{"formula": "TiAl", "sg": "P4/mmm", "case": "cleavage on the (111) plane, L10 structure, cut between atomic planes 2.31 Å apart, with Ti and Al outermost on both sides", "xc": "r²SCAN+rVV10 on r²SCAN geometries", "remark": "not checked against measurements; r2SCAN probably overstates the clean faces' magnetism", "relaxed work of separation W_sep in the 1×1 surface cell (both surfaces combined) [J m-2]": 3.77, "unrelaxed work of separation (both surfaces combined) [J m-2]": 3.89, "maximum traction under rigid separation (estimated at the r2SCAN peak-traction opening) [GPa]": 24.5}
{"formula": "RuAl", "sg": "Pm-3m", "case": "(210) cleavage, interlayer spacing 0.67 Å at the cut, Ru termination on one face and Al on the other", "xc": "RPBE on rescaled r²SCAN geometries", "remark": "not checked against measurements; may be of another magnetic state", "relaxed work of separation W_sep in the 1×1 surface cell (both surfaces combined) [J m-2]": 4.67, "unrelaxed work of separation (both surfaces combined) [J m-2]": 4.90, "maximum traction under rigid separation (estimated at the r2SCAN peak-traction opening) [GPa]": 30.7}
{"formula": "Al", "sg": "Fm-3m", "case": "cleavage through a sheet of As on Al sites in the (111) plane, 3.63 As per nm² or 1 per 4 primitive cells of the plane, neutral cell, cut between atomic planes 2.30 Å apart", "xc": "r²SCAN+rVV10 on r²SCAN geometries", "remark": "not checked against measurements", "Griffith work of fracture after relaxation (both fracture surfaces together) [J m-2]": 1.724}
{"formula": "Cu", "sg": "Fm-3m", "case": "decohesion at a (111) layer of tantalum atoms substituting for copper, tantalum sheet concentration 4.52/nm², equivalent to 1 in every 4 primitive planar cells, neutral supercell, split at an interlayer distance of 2.06 Å", "xc": "r²SCAN+rVV10 on r²SCAN geometries", "remark": "not checked against measurements", "Griffith work of fracture after relaxation (both fracture surfaces together) [J m-2]": 3.78}